Calculations on the point defect Va<sub>Rh</sub>[0] (site 2 of 2) in CoFeRh<sub>2</sub> (I-4m2, tetragonal) (simulation box of 32 atoms) with r2SCAN yield a density of states within about 0.4 eV of the Fermi level of 0.866 states/eV per atom, a spin polarisation near the Fermi level of -31.81 %, a net spin moment of the cell of 54.25 μB and a largest spin moment on one atom of 3.300 μB.

With LDA, we obtain for the point defect Va<sub>N</sub>[0] (site 4 of 4) in Al<sub>3</sub>GaN<sub>4</sub> (P3m1, trigonal) (simulation box of 32 atoms) a calculated gap between filled and empty levels of 0.000 eV.